SnTi₃ [Pm3̄m, no. 221], +0.5% uniaxial deformation along [111]
functional: vdW-DF-cx
frequency of the lowest Γ-point optical mode (negative values denote imaginary frequencies): 163.1 1/cm